Computed values

tetragonal ZrTi2In [P4/mmm, tetragonal] | r2SCAN | field gradient Vzz (Zr) -1.33 ×10²¹ V/m² | field gradient's asymmetry (Zr) 0.00 | quadrupole coupling size (Zr) 5.65 MHz | highest NQR line (Zr) 1.70 MHz | field gradient Vzz (Ti) -2.49 ×10²¹ V/m² | field gradient's asymmetry (Ti) 0.37
rhombohedral Ca2BiS [R-3m, rhombohedral] | r2SCAN+rVV10 | states at the Fermi level per eV per atom of its element (Ca 3d) 0.16 | states at the Fermi level per eV per atom of its element (Bi 6s) 0.006 | states at the Fermi level per eV per atom of its element (Bi 6p) 1.01 | states at the Fermi level per eV per atom of its element (S 3p) 0.008
hexagonal Sc3NiPd2Al3 [P-62m, hexagonal] | r2SCAN | field gradient Vzz (Sc) 0.88 ×10²¹ V/m² | field gradient's asymmetry (Sc) 0.87 | quadrupole coupling size (Sc) 4.67 MHz | highest NQR line (Sc) 0.919 MHz | field gradient Vzz (Ni) 2.59 ×10²¹ V/m² | field gradient's asymmetry (Ni) 0.00
tetragonal MgZrSb [P4/nmm, tetragonal] | r2SCAN | reflectance (450 nm) 51 % | reflectance (550 nm) 46 % | reflectance (633 nm) 44 % | reflectance (650 nm) 44 %